Calculated properties

- Co₃Pd₄Ni in P-6m2, hexagonal: PBEsol+DMFT maximum dynamically screened moment of a d shell in the paramagnetic state 1.812 μ_B, max. instantaneous d moment 2.011 μ_B
- Sr2Ag2TeSBr2 in Imma: PET-OMAD-S (machine-learned potential) formation energy per atom -1.24 eV per atom